Relaxed structures from a DFT study of interstitial Ag in Al8SbAs7 (F-43m)

They can include metastable forms and reference structures, such as a clean host or a free molecule. Learned potentials proposed many of the starting structures, and made any amorphous part.

A periodic cell (AgAl32As28Sb4, charge -1), relaxed in r2SCAN with forces of up to 0.14 eV/Å left:
65
Lattice="0 11.485 0 -11.485 0 0 0 0 11.485" pbc="T T T"
Al -7.121 10.114 1.327
Al -4.26 1.443 1.374
Al -9.945 1.483 1.434
Al -1.411 4.317 1.365
Al -10.013 7.166 1.401
Al -4.156 7.254 1.395
Al -1.441 9.999 1.44
Al -7.189 4.237 1.48
As -5.519 8.818 2.58
As -2.775 0.061 2.801
As -0.009 2.836 2.774
As -5.682 2.857 2.846
As -8.634 5.684 2.795
As -2.827 5.75 2.811
As -11.442 8.617 2.833
As -8.569 11.474 2.814
Al -4.155 10.046 4.127
Al -7.19 1.457 4.212
Al -10.015 4.174 4.153
Al -1.467 7.239 4.211
Al -1.385 1.443 4.264
Al -4.235 4.308 4.269
Al -10.026 10.072 4.266
Ag -6.432 7.853 4.662
Al -8.219 6.137 5.234
As -11.459 0.012 5.688
As -8.594 2.817 5.675
As -2.812 2.861 5.692
Sb -11.458 5.728 5.685
As -2.835 8.642 5.687
Sb -5.684 11.455 5.694
As -5.574 5.668 5.795
As -8.665 8.698 5.793
Al -10.01 1.404 7.128
Al -7.234 4.362 7.086
Al -1.4 10.066 7.122
Al -4.225 1.508 7.189
Al -1.453 4.242 7.202
Al -9.973 7.2 7.237
Al -4.216 7.168 7.159
Al -7.188 10 7.235
As -5.742 2.909 8.517
As -8.557 0.026 8.591
As -2.833 0.013 8.557
As -11.418 2.875 8.574
As -2.791 5.754 8.6
As -11.465 8.626 8.562
As -5.682 8.602 8.592
As -8.579 5.749 8.652
Al -1.449 1.499 9.938
Al -4.231 4.246 9.917
Al -9.949 9.988 9.932
Al -7.115 1.475 9.987
Al -7.186 7.239 9.998
Al -1.366 7.187 10.011
Al -4.26 10.068 10.01
Al -10.01 4.311 10.057
Sb -11.434 0 11.422
As -5.692 0.054 11.395
As -8.551 2.87 11.447
As -2.838 2.885 11.415
As -11.45 5.758 11.449
As -2.789 8.628 11.399
Sb -5.69 5.728 11.461
As -8.58 8.63 11.455

A periodic cell (AgAl32As28Sb4, charge +1), relaxed in r2SCAN with forces of up to 0.11 eV/Å left:
65
Lattice="0 11.485 0 -11.485 0 0 0 0 11.485" pbc="T T T"
Al -4.232 1.364 1.362
Al -7.232 4.247 1.431
Al -1.425 4.313 1.43
Al -10.112 7.243 1.366
Al -7.17 10.057 1.43
Al -9.994 1.49 1.485
Al -4.233 7.251 1.488
Al -1.491 9.987 1.488
As -5.673 2.816 2.795
As -8.661 5.802 2.803
As -0.012 2.859 2.856
As -2.858 5.749 2.855
As -11.483 8.625 2.876
As -5.735 8.626 2.856
As -8.625 11.471 2.856
As -2.853 11.48 2.876
Al -7.242 1.445 4.242
Al -10.038 4.24 4.245
Al -1.488 7.234 4.243
Al -4.249 9.995 4.243
Al -1.431 1.433 4.311
Ag -7.176 4.285 4.34
Al -4.255 4.316 4.304
Al -7.167 7.228 4.306
Al -10.05 10.052 4.31
Sb -5.731 0.001 5.75
As -2.865 2.864 5.739
Sb -11.483 5.753 5.75
As -8.62 8.618 5.739
As -2.856 8.627 5.732
As -0.011 11.472 5.734
As -8.697 2.789 5.821
As -5.666 5.82 5.797
Al -4.239 1.495 7.242
Al -1.494 4.247 7.227
Al -7.174 4.312 7.218
Al -9.99 7.246 7.242
Al -4.232 7.247 7.245
Al -7.234 9.988 7.227
Al -1.432 10.052 7.179
Al -10.135 1.345 7.265
As -5.741 2.865 8.615
As -0.008 2.883 8.626
As -8.621 5.744 8.616
As -2.852 5.741 8.622
As -5.74 8.629 8.62
As -0.006 8.614 8.613
As -8.598 11.473 8.627
As -2.87 11.477 8.612
Al -1.499 1.489 9.988
Al -4.249 4.25 9.983
Al -7.232 7.234 9.982
Al -9.992 9.982 9.99
Al -7.171 1.433 10.053
Al -10.05 4.311 10.053
Al -1.428 7.176 10.054
Al -4.307 10.055 10.053
As -8.623 2.86 11.466
As -2.858 2.887 11.476
As -0.003 5.739 11.474
Sb -5.721 5.761 11.475
As -8.595 8.622 11.478
As -2.863 8.619 11.47
As -5.744 11.479 11.473
Sb -0.001 11.482 11.476

A periodic cell (AgAl64As56Sb8, charge -1), relaxed in r2SCAN:
129
Lattice="-11.485 0 11.485 0 11.485 11.485 -11.485 11.485 0" pbc="T T T"
Sb 0 0.001 0.002
As -2.871 2.872 0.002
As -8.613 8.613 0
As -2.87 0.003 2.87
As -5.739 2.872 2.869
As -0.002 2.872 2.871
As -2.87 5.74 2.87
As -8.606 5.758 2.869
As -11.466 8.62 2.868
As -5.757 8.607 2.872
As -8.621 11.468 2.87
Al -4.31 4.313 4.31
Al -7.182 7.184 4.307
Al -10.048 10.049 4.308
Al -12.914 12.917 4.311
Sb -5.74 0 5.74
As -2.87 2.872 5.739
As -5.744 5.748 5.743
As -8.613 8.614 5.74
As -11.479 11.484 5.746
As -8.608 2.87 5.756
As -14.357 8.62 5.759
As -2.872 8.608 5.757
As -8.621 14.356 5.759
Al -7.176 4.312 7.176
Al -9.993 7.236 7.232
Al -4.308 7.183 7.18
Al -12.918 10.049 7.178
Al -7.234 9.995 7.233
Al -10.043 12.924 7.182
Al -15.73 12.981 7.241
Al -12.978 15.733 7.242
As -8.613 0.002 8.612
As -11.47 2.87 8.617
As -5.756 2.869 8.608
As -8.613 5.74 8.613
As -14.356 5.758 8.619
As -2.868 5.758 8.606
As -17.225 8.612 8.612
As -11.486 8.615 8.613
As -5.74 8.615 8.613
As -0.001 8.613 8.613
As -14.356 11.468 8.605
As -8.613 11.486 8.613
As -2.87 11.469 8.62
As -11.466 14.357 8.605
As -5.759 14.357 8.621
As -8.612 17.225 8.612
Al -10.049 4.312 10.049
Al -12.919 7.184 10.044
Al -7.232 7.236 9.994
Al -15.788 10.039 10.037
Al -9.992 9.996 9.992
Al -4.308 10.05 10.048
Al -18.669 12.922 10.042
Al -7.183 12.924 10.043
Al -12.975 12.98 9.95
Al -15.734 15.74 9.96
Al -10.036 15.791 10.036
Al -12.919 18.673 10.04
As -14.352 14.354 11.414
As -8.617 2.87 11.469
Sb -17.225 5.743 11.485
As -11.483 5.748 11.481
As -14.354 8.608 11.468
As -8.613 8.615 11.486
As -2.868 8.619 11.467
As -17.255 11.452 11.456
Sb -11.489 11.496 11.488
As -5.746 11.485 11.479
As -8.605 14.357 11.467
Sb -17.216 17.224 11.494
As -11.453 17.254 11.455
Al -12.916 4.313 12.915
Al -10.045 7.183 12.917
Al -18.674 10.039 12.923
Al -7.178 10.05 12.917
Al -15.839 12.88 12.871
Al -4.311 12.918 12.915
Al -12.878 15.838 12.876
Al -10.038 18.675 12.919
Al -15.73 7.247 12.98
Al -12.974 9.962 12.973
Al -21.469 12.982 12.981
Al -9.952 12.981 12.975
Al -18.75 15.739 12.976
Al -7.243 15.733 12.978
Al -15.731 18.759 12.979
Al -12.98 21.469 12.981
As -8.619 5.758 14.356
As -11.469 8.608 14.353
As -5.759 8.62 14.357
As -14.356 11.416 14.355
As -8.605 11.468 14.355
Ag -14.356 14.347 14.352
As -17.295 14.353 14.358
As -11.415 14.355 14.352
As -14.354 17.292 14.356
Al -12.98 7.246 15.73
Al -15.738 9.961 15.736
Al -18.76 12.98 15.735
Al -7.241 12.981 15.73
Al -21.467 15.732 15.731
Al -9.959 15.74 15.733
Al -12.98 18.762 15.731
Al -15.73 21.469 15.73
Al -10.038 10.04 15.788
Al -12.875 12.883 15.838
Al -15.832 15.835 15.833
Al -18.671 18.673 15.791
Sb -11.484 5.743 17.225
As -8.613 8.613 17.225
Sb -17.223 11.495 17.222
Sb -11.493 17.226 17.216
As -11.457 11.455 17.253
As -14.358 14.355 17.298
As -17.255 17.253 17.256
Al -12.923 10.041 18.672
Al -10.042 12.923 18.668
Al -18.675 15.791 18.674
Al -21.472 18.724 18.723
Al -15.791 18.674 18.671
Al -18.72 21.475 18.72
Al -15.737 12.98 18.759
Al -12.976 15.741 18.751
Al -12.98 12.981 21.47
Al -15.732 15.732 21.467
Al -18.724 18.724 21.472
Al -21.475 21.475 21.475

A periodic cell (AgAl64As56Sb8, atomic moments summing to 0.3 μB), relaxed in r2SCAN:
129
Lattice="-11.485 0 11.485 0 11.485 11.485 -11.485 11.485 0" pbc="T T T"
Sb -0.001 -0.001 0.002
As -2.871 2.87 0.005
Sb -5.739 5.74 0
As -8.613 8.612 0
As -2.87 0.004 2.87
As -5.737 2.871 2.87
As -0.005 2.87 2.87
As -2.871 5.737 2.871
As -8.606 5.753 2.869
As -11.472 8.619 2.87
As -5.754 8.606 2.871
As -8.62 11.472 2.87
Al -4.31 4.312 4.31
Al -7.177 7.178 4.312
Al -10.051 10.052 4.312
Al -12.916 12.917 4.311
Sb -5.739 0 5.739
As -2.87 2.871 5.737
Sb -11.485 5.744 5.741
As -5.742 5.743 5.742
Sb 0.001 5.74 5.739
As -8.613 8.613 5.738
As -11.484 11.485 5.743
Sb -5.743 11.486 5.742
As -8.607 2.869 5.753
As -14.356 8.619 5.754
As -2.87 8.607 5.753
As -8.62 14.355 5.754
Al -7.175 4.315 7.174
Al -9.989 7.24 7.238
Al -4.312 7.177 7.176
Al -7.239 9.99 7.238
Al -12.914 10.052 7.175
Al -10.049 12.917 7.177
Al -15.73 12.98 7.236
Al -12.979 15.732 7.236
As -8.613 0.001 8.613
As -11.474 2.869 8.619
As -5.753 2.869 8.607
As -8.614 5.737 8.613
As -14.357 5.753 8.619
As -2.869 5.753 8.606
As -17.225 8.612 8.612
As -11.489 8.613 8.614
As -5.738 8.613 8.613
As -0.001 8.611 8.613
As -14.356 11.472 8.606
As -8.613 11.488 8.613
As -2.87 11.472 8.62
As -11.472 14.356 8.606
As -5.754 14.355 8.62
As -8.613 17.224 8.613
Al -12.915 7.178 10.05
Al -7.238 7.24 9.988
Al -15.786 10.038 10.036
Al -9.989 9.99 9.988
Al -18.672 12.926 10.039
Al -7.178 12.917 10.049
Al -12.969 12.971 9.962
Al -15.744 15.746 9.965
Al -10.036 15.787 10.036
Al -12.924 18.674 10.038
Al -10.052 4.315 10.052
Al -4.313 10.052 10.051
As -17.265 11.444 11.446
As -14.356 14.355 11.432
As -11.446 17.263 11.447
As -8.619 2.869 11.473
As -11.485 5.743 11.484
Sb -5.742 5.743 11.485
As -14.356 8.607 11.473
As -8.614 8.614 11.489
As -2.87 8.618 11.473
Sb -11.484 11.486 11.484
As -5.743 11.485 11.483
As -8.606 14.356 11.473
Al -12.916 4.312 12.916
Al -10.051 7.177 12.914
Al -18.675 10.038 12.925
Al -7.175 10.052 12.913
Al -15.857 12.858 12.854
Al -4.311 12.917 12.916
Al -12.857 15.857 12.856
Al -10.038 18.675 12.924
Al -15.731 7.238 12.98
Al -12.968 9.966 12.967
Al -21.475 12.98 12.98
Al -9.963 12.971 12.968
Al -18.746 15.745 12.968
Al -7.237 15.732 12.979
Al -15.742 18.748 12.969
Al -12.98 21.474 12.981
As -8.619 5.753 14.356
As -11.473 8.607 14.355
As -5.753 8.619 14.356
As -14.356 11.432 14.356
As -8.606 11.472 14.356
Ag -14.353 14.349 14.351
As -17.278 14.353 14.355
As -11.433 14.355 14.356
As -14.355 17.275 14.355
Al -12.98 7.238 15.731
Al -15.745 9.965 15.744
Al -18.75 12.97 15.743
Al -7.236 12.98 15.73
Al -21.473 15.73 15.731
Al -9.965 15.746 15.743
Al -12.97 18.749 15.741
Al -15.73 21.474 15.73
Al -10.037 10.038 15.785
Al -18.672 18.673 15.787
Al -12.856 12.858 15.857
Al -15.852 15.853 15.852
As -8.612 8.612 17.225
As -11.447 11.445 17.264
As -14.355 14.353 17.279
As -17.263 17.261 17.263
Al -12.925 10.038 18.674
Al -10.039 12.926 18.671
Al -15.744 12.97 18.749
Al -12.968 15.745 18.746
Al -18.675 15.787 18.674
Al -21.475 18.72 18.719
Al -15.787 18.674 18.672
Al -18.718 21.477 18.718
Al -12.98 12.98 21.476
Al -15.731 15.73 21.473
Al -18.72 18.72 21.475
Al -21.477 21.477 21.476

A periodic cell (AgAl64As56Sb8, charge +1), relaxed in r2SCAN:
129
Lattice="-11.485 0 11.485 0 11.485 11.485 -11.485 11.485 0" pbc="T T T"
As -2.868 2.87 0.003
Sb -5.739 5.744 0.004
As -8.613 8.616 0.003
As -2.87 0.013 2.868
As -5.737 2.875 2.87
As -0.009 2.872 2.869
As -8.61 5.748 2.87
As -2.873 5.738 2.87
As -11.472 8.614 2.868
As -5.746 8.612 2.871
As -8.612 11.476 2.87
Al -4.31 4.312 4.309
Al -7.173 7.175 4.309
Al -10.051 10.053 4.313
Al -12.916 12.919 4.312
Sb -5.742 0.008 5.737
As -8.614 2.87 5.749
As -2.87 2.872 5.734
Sb -11.477 5.741 5.737
As -5.741 5.744 5.739
As -8.612 8.614 5.734
As -2.868 8.616 5.748
As -11.484 11.486 5.738
As -14.348 8.621 5.756
As -8.621 14.349 5.757
Al -7.171 4.314 7.165
Al -9.99 7.242 7.232
Al -4.311 7.174 7.165
Al -7.24 9.993 7.231
Al -12.908 10.063 7.181
Al -10.062 12.91 7.183
Al -15.728 12.981 7.232
Al -12.978 15.73 7.231
As -8.614 0.005 8.612
As -11.477 2.869 8.613
As -5.747 2.872 8.606
As -14.355 5.747 8.62
As -8.613 5.739 8.607
As -2.87 5.748 8.606
As -17.222 8.614 8.62
As -11.489 8.613 8.613
As -5.737 8.615 8.606
As -14.358 11.481 8.613
As -8.609 11.492 8.613
As -2.867 11.481 8.612
As -11.479 14.362 8.614
As -5.746 14.357 8.619
As -8.611 17.222 8.62
Al -10.067 4.324 10.036
Al -7.262 7.265 9.973
Al -9.997 10 9.982
Al -4.321 10.069 10.034
Al -18.645 12.902 10.035
Al -12.972 12.974 9.982
Al -15.705 15.707 9.971
Al -12.899 18.648 10.033
Al -12.916 7.179 10.054
Al -15.79 10.053 10.055
Al -7.176 12.918 10.055
Al -10.051 15.794 10.056
As -8.656 2.827 11.433
Sb -5.739 5.744 11.426
As -2.821 8.662 11.431
Sb -11.482 0.002 11.479
As -11.489 5.741 11.482
As -14.355 8.614 11.479
As -8.622 8.624 11.489
As -17.229 11.48 11.484
Sb -11.484 11.489 11.486
As -5.738 11.49 11.482
As -14.347 14.349 11.49
As -8.612 14.357 11.479
As -11.48 17.231 11.483
Al -12.922 4.313 12.917
Al -10.072 7.19 12.901
Al -18.657 10.047 12.917
Al -7.187 10.072 12.9
Al -15.779 12.898 12.901
Al -4.312 12.925 12.916
Al -18.793 15.664 12.904
Al -12.897 15.781 12.901
Al -10.045 18.658 12.916
Al -15.657 18.799 12.899
Al -15.731 7.238 12.979
Al -12.979 9.991 12.973
Al -21.488 12.966 12.991
Al -9.987 12.982 12.974
Al -7.236 15.734 12.978
Al -12.961 21.493 12.992
Ag -17.215 17.236 14.336
As -8.647 5.746 14.356
As -11.484 8.616 14.357
As -5.743 8.649 14.356
As -14.353 11.485 14.357
As -8.613 11.486 14.356
As -17.223 14.323 14.355
As -11.483 14.356 14.357
As -14.321 17.226 14.355
Al -12.985 7.237 15.73
Al -15.732 9.984 15.73
Al -18.74 12.967 15.749
Al -7.235 12.987 15.73
Al -21.489 15.714 15.748
Al -9.982 15.734 15.73
Al -12.963 18.743 15.749
Al -15.711 21.491 15.748
Al -10.069 10.072 15.781
Al -12.896 12.899 15.782
Al -15.715 15.715 15.88
Al -18.738 18.738 15.878
Sb -11.489 5.746 17.222
Sb -17.223 11.481 17.223
As -11.484 11.484 17.231
As -8.66 8.663 17.268
As -14.305 14.308 17.269
As -17.225 17.228 17.26
Al -12.917 10.052 18.658
Al -10.05 12.918 18.657
Al -15.746 12.964 18.738
Al -12.96 15.749 18.738
Al -18.674 15.78 18.673
Al -21.489 18.707 18.737
Al -15.778 18.676 18.675
Al -18.704 21.493 18.737
As -11.486 8.616 20.097
Al -12.978 12.982 21.476
Al -15.733 15.735 21.482
Al -18.718 18.719 21.483
Al -21.471 21.475 21.475

A periodic cell (AgAl32As28Sb4, charge +1), relaxed in r2SCAN:
65
Lattice="0 11.485 0 -11.485 0 0 0 0 11.485" pbc="T T T"
Sb -0.037 0.011 0.011
As -8.651 2.877 0.002
As -2.905 2.881 0.012
Sb -5.774 5.745 0.008
As -2.907 8.62 0.003
Al -4.33 1.458 1.449
Al -10.172 7.101 1.371
Al -7.118 10.152 1.352
Al -10.045 1.513 1.491
Al -7.26 4.243 1.49
Al -1.483 4.302 1.453
Al -4.272 7.226 1.489
Al -1.543 10.011 1.494
Ag -8.628 8.629 2.846
As -8.644 0.037 2.878
As -2.908 0.018 2.882
As -5.771 2.878 2.883
As -0.048 2.875 2.885
As -8.656 5.716 2.888
As -2.91 5.738 2.884
As -5.746 8.628 2.877
As -0.069 8.613 2.888
Al -1.484 1.448 4.321
Al -7.256 1.513 4.279
Al -10.051 4.238 4.283
Al -4.336 4.3 4.321
Al -1.549 7.221 4.282
Al -4.271 10.016 4.278
Al -7.142 7.105 4.4
Al -10.163 10.126 4.399
Sb -5.776 0.007 5.758
As -0.076 0.043 5.795
As -8.653 2.876 5.764
As -2.909 2.875 5.753
As -5.74 5.707 5.795
Sb -0.046 5.741 5.763
As -8.655 8.616 5.786
As -2.911 8.619 5.765
Al -10.089 1.45 7.202
Al -4.287 1.5 7.249
Al -7.22 4.303 7.199
Al -4.337 7.184 7.202
Al -1.482 10.051 7.199
Al -1.537 4.249 7.255
Al -10.049 7.222 7.265
Al -7.26 10.011 7.261
As -8.651 0.017 8.625
As -2.904 0.006 8.62
As -5.779 2.883 8.621
As -0.036 2.874 8.628
As -8.653 5.739 8.628
As -2.911 5.751 8.626
As -5.771 8.621 8.626
As -0.046 8.619 8.628
Al -7.216 1.458 10.045
Al -1.532 1.498 10.005
Al -4.285 4.254 10.003
Al -7.256 7.224 9.99
Al -10.046 10.017 9.989
Al -4.327 10.053 10.045
Al -10.089 4.3 10.053
Al -1.486 7.183 10.052
As -5.722 0.063 11.439
As -0.081 5.706 11.456
As -8.645 8.627 11.462

A periodic cell (AgAl32As28Sb4, charge +1), relaxed in HSE06:
65
Lattice="0 11.485 0 -11.485 0 0 0 0 11.485" pbc="T T T"
Al -4.29 1.411 1.411
Al -7.293 4.169 1.405
Al -1.41 4.287 1.407
Al -10.05 7.172 1.411
Al -4.15 7.311 1.387
Al -7.175 10.052 1.407
Al -9.995 1.467 1.493
Al -1.46 10.002 1.49
Ag -5.713 5.751 2.84
As -5.731 2.833 2.865
As -11.48 2.858 2.86
As -8.629 5.73 2.866
As -2.832 5.735 2.852
As -11.466 8.604 2.858
As -5.726 8.63 2.853
As -8.603 11.466 2.86
As -2.858 11.481 2.859
Al -1.474 7.242 4.249
Al -1.405 1.401 4.292
Al -7.245 1.471 4.254
Al -9.991 4.217 4.255
Al -4.22 9.987 4.25
Al -10.06 10.057 4.291
Al -4.219 4.214 4.386
Al -7.248 7.243 4.386
As -8.608 2.853 5.746
Sb -11.475 5.731 5.724
As -2.856 8.605 5.742
As -11.473 11.473 5.735
Sb -5.73 11.471 5.724
As -2.811 2.809 5.774
As -5.735 5.727 5.757
As -8.652 8.651 5.774
Al -10.047 1.415 7.17
Al -4.252 1.462 7.239
Al -1.464 4.247 7.239
Al -7.179 4.283 7.175
Al -9.999 7.21 7.239
Al -4.289 7.172 7.17
Al -7.215 9.998 7.239
Al -1.418 10.043 7.164
As -11.467 2.858 8.604
As -5.736 2.859 8.604
As -8.602 5.725 8.604
As -2.858 5.737 8.601
As -11.476 8.607 8.599
As -5.725 8.604 8.601
As -8.603 11.48 8.604
As -2.855 11.47 8.599
Al -7.156 1.405 10.03
Al -1.48 1.48 9.978
Al -4.214 4.214 9.97
Al -10.057 4.305 10.03
Al -7.247 7.248 9.969
Al -1.401 7.153 10.023
Al -9.981 9.981 9.978
Al -4.309 10.061 10.022
As -8.647 2.815 11.426
Sb -5.723 5.739 11.42
As -2.798 8.664 11.408
As -2.854 2.853 11.481
As -11.472 5.732 11.472
As -8.608 8.608 11.481
Sb -11.468 11.478 11.463
As -5.73 11.475 11.472

A periodic cell (AgAl32As28Sb4, net moment 1 μB), relaxed in HSE06:
65
Lattice="0 11.485 0 -11.485 0 0 0 0 11.485" pbc="T T T"
Al -4.371 1.347 1.35
Al -1.352 4.367 1.349
Al -10.023 7.179 1.428
Al -7.185 10.018 1.427
Al -9.957 1.471 1.474
Al -7.252 4.239 1.475
Al -4.247 7.245 1.474
Al -1.478 9.95 1.475
As -11.431 2.859 2.856
As -5.769 2.857 2.856
Ag -2.856 2.851 2.851
As -8.603 5.747 2.858
As -2.858 5.771 2.855
As -11.456 8.599 2.857
As -5.747 8.602 2.856
As -2.86 11.432 2.858
As -8.6 11.455 2.855
Al -7.249 1.472 4.243
Al -9.958 4.242 4.245
Al -1.477 7.245 4.244
Al -4.247 9.954 4.245
Al -7.183 7.179 4.291
Al -10.022 10.017 4.29
Al -1.353 1.347 4.369
Al -4.366 4.361 4.364
As -8.601 2.86 5.744
Sb -11.478 5.725 5.727
As -8.602 8.599 5.729
As -2.858 8.602 5.745
Sb -5.73 11.473 5.727
As -2.859 2.857 5.767
As -5.774 5.772 5.771
As -11.427 11.425 5.773
Al -10.023 1.423 7.181
Al -4.247 1.471 7.245
Al -1.477 4.24 7.248
Al -7.183 4.287 7.18
Al -9.983 7.219 7.221
Al -4.294 7.178 7.18
Al -7.225 9.976 7.223
Al -1.43 10.018 7.181
As -11.456 2.857 8.6
As -5.746 2.86 8.598
As -8.601 5.731 8.599
As -2.86 5.746 8.601
As -11.471 8.601 8.6
As -5.732 8.599 8.6
As -8.603 11.47 8.6
As -2.858 11.456 8.598
Al -7.184 1.423 10.02
Al -1.476 1.47 9.956
Al -4.248 4.243 9.956
Al -10.023 4.285 10.02
Al -7.223 7.219 9.98
Al -1.431 7.178 10.021
Al -9.984 9.979 9.981
Al -4.293 10.018 10.019
As -2.859 2.859 11.428
As -11.426 5.775 11.424
As -5.777 11.425 11.425
As -8.603 2.857 11.453
Sb -5.731 5.725 11.477
As -8.602 8.6 11.468
As -2.86 8.599 11.453
Sb -11.478 11.473 11.476

A periodic cell (AgAl32As28Sb4, charge -1), relaxed in HSE06:
65
Lattice="0 11.485 0 -11.485 0 0 0 0 11.485" pbc="T T T"
Sb -5.726 5.718 0
Sb 0 11.477 -0.001
Al -4.356 1.363 1.364
Al -1.379 4.341 1.376
Al -10.024 7.178 1.429
Al -7.188 10.014 1.424
Al -9.942 1.477 1.484
Al -7.274 4.232 1.483
Al -4.241 7.262 1.484
Al -1.486 9.93 1.483
Ag -2.862 2.839 2.856
As -11.408 2.856 2.861
As -5.787 2.861 2.85
As -8.606 5.759 2.859
As -2.861 5.795 2.859
As -11.444 8.597 2.858
As -5.757 8.606 2.853
As -8.597 11.446 2.852
As -2.856 11.416 2.853
Al -7.262 1.483 4.232
Al -9.941 4.233 4.24
Al -1.486 7.263 4.238
Al -4.236 9.941 4.233
Al -4.346 4.342 4.345
Al -7.185 7.183 4.292
Al -10.016 10.015 4.29
Al -1.369 1.365 4.353
Sb -0.001 5.718 5.721
As -8.601 8.6 5.733
Sb -5.72 11.484 5.716
As -8.596 2.863 5.755
As -2.853 2.862 5.785
As -5.765 5.768 5.761
As -2.855 8.606 5.755
As -11.429 11.432 5.766
Al -10.018 1.423 7.183
Al -7.184 4.292 7.182
Al -9.986 7.216 7.219
Al -4.294 7.182 7.181
Al -7.22 9.982 7.218
Al -1.426 10.016 7.184
Al -4.236 1.482 7.257
Al -1.484 4.234 7.269
As -11.445 2.856 8.603
As -5.756 2.863 8.594
As -8.603 5.733 8.601
As -2.862 5.758 8.603
As -11.468 8.598 8.601
As -5.735 8.599 8.599
As -2.855 11.447 8.594
As -8.602 11.466 8.599
Al -1.485 1.476 9.941
Al -4.244 4.234 9.941
Al -7.186 1.423 10.015
Al -10.025 4.285 10.021
Al -7.221 7.216 9.983
Al -1.432 7.177 10.022
Al -9.987 9.981 9.984
Al -4.293 10.016 10.014
As -8.605 2.855 11.441
As -2.863 2.856 11.405
As -11.441 5.761 11.438
As -2.861 8.597 11.441
As -5.77 11.431 11.426
As -8.604 8.598 11.464

A periodic cell (AgAl32As28Sb4, charge +3), relaxed in HSE06 with forces of up to 0.10 eV/Å left:
65
Lattice="0 11.485 0 -11.485 0 0 0 0 11.485" pbc="T T T"
As -8.604 8.615 0
Al -4.241 1.364 1.365
Al -7.239 4.24 1.433
Al -1.421 4.319 1.423
Al -10.112 7.234 1.369
Al -7.164 10.062 1.423
Al -9.971 1.513 1.496
Al -4.209 7.275 1.502
Al -1.499 9.979 1.505
As -5.678 2.81 2.795
As -8.667 5.798 2.804
As -2.859 -0.001 2.87
As -0.033 2.85 2.853
As -2.861 5.735 2.854
As -11.48 8.619 2.869
As -5.75 8.623 2.856
As -8.636 11.45 2.851
Al -7.239 1.451 4.237
Al -10.03 4.244 4.242
Al -1.488 7.266 4.244
Al -4.217 9.995 4.244
Al -1.43 1.42 4.315
Ag -7.164 4.294 4.34
Al -4.25 4.322 4.312
Al -7.161 7.232 4.315
Al -10.063 10.052 4.315
As -2.866 2.861 5.726
Sb -0.022 5.744 5.744
As -8.622 8.619 5.727
As -2.861 8.622 5.741
Sb -5.742 11.464 5.742
As -0.011 11.471 5.731
As -8.695 2.79 5.808
As -5.665 5.822 5.804
Al -10.129 1.351 7.249
Al -1.499 4.24 7.246
Al -7.163 4.322 7.225
Al -4.233 7.246 7.248
Al -7.241 9.984 7.246
Al -1.424 10.06 7.173
Al -4.212 1.521 7.256
Al -9.963 7.272 7.257
As -5.757 2.858 8.616
As 0.001 2.877 8.616
As -8.627 5.728 8.616
As -2.856 5.744 8.62
As -5.738 8.624 8.618
As -0.023 8.611 8.613
As -8.605 11.482 8.618
As -2.873 11.462 8.612
Al -1.496 1.522 9.986
Al -4.22 4.248 9.984
Al -7.234 7.263 9.983
Al -9.96 9.985 9.988
Al -7.171 1.422 10.057
Al -10.061 4.312 10.056
Al -1.424 7.169 10.06
Al -4.313 10.057 10.057
As -8.628 2.856 11.451
As -2.866 2.878 11.483
Sb -5.736 5.748 11.46
As -0.005 5.735 11.473
As -2.867 8.617 11.457
As -5.747 11.477 11.472
Sb -0.023 11.46 11.46

A periodic cell (AgAl32As28Sb4, charge +2, net moment 1 μB), relaxed in HSE06:
65
Lattice="0 11.485 0 -11.485 0 0 0 0 11.485" pbc="T T T"
Al -4.242 1.366 1.366
Al -7.238 4.242 1.426
Al -1.425 4.318 1.423
Al -10.111 7.236 1.369
Al -7.165 10.059 1.423
Al -9.981 1.502 1.49
Al -4.223 7.261 1.492
Al -1.495 9.984 1.496
As -5.68 2.815 2.798
As -8.663 5.798 2.805
As -0.028 2.853 2.851
As -2.857 5.744 2.854
As -11.481 8.622 2.87
As -5.74 8.626 2.854
As -8.631 11.455 2.85
As -2.858 11.483 2.87
Al -7.242 1.441 4.24
Al -10.041 4.24 4.242
Al -1.488 7.253 4.244
Al -4.229 9.994 4.244
Al -1.431 1.423 4.312
Ag -7.168 4.297 4.346
Al -4.247 4.319 4.308
Al -7.164 7.236 4.31
Al -10.06 10.052 4.312
As -2.862 2.861 5.734
Sb -0.013 5.749 5.746
As -8.622 8.622 5.734
As -2.858 8.625 5.741
Sb -5.735 11.472 5.746
As -0.01 11.473 5.736
As -8.693 2.792 5.809
As -5.664 5.821 5.801
Al -4.226 1.506 7.248
Al -1.495 4.244 7.239
Al -7.168 4.317 7.229
Al -4.234 7.246 7.246
Al -9.977 7.257 7.248
Al -7.238 9.986 7.239
Al -1.427 10.057 7.177
Al -10.129 1.351 7.253
As -5.745 2.861 8.618
As -0.003 2.876 8.62
As -8.624 5.739 8.619
As -2.854 5.745 8.62
As -5.736 8.627 8.619
As -0.014 8.613 8.613
As -8.606 11.478 8.621
As -2.871 11.47 8.612
Al -1.497 1.506 9.989
Al -4.231 4.25 9.986
Al -7.232 7.251 9.985
Al -9.975 9.985 9.99
Al -7.171 1.425 10.052
Al -10.058 4.311 10.052
Al -1.426 7.172 10.057
Al -4.31 10.056 10.055
As -8.627 2.856 11.453
As -2.863 2.878 11.482
As -0.002 5.739 11.473
Sb -5.731 5.752 11.467
As -8.603 8.618 11.483
As -2.865 8.617 11.463
As -5.743 11.479 11.472
Sb -0.011 11.472 11.471
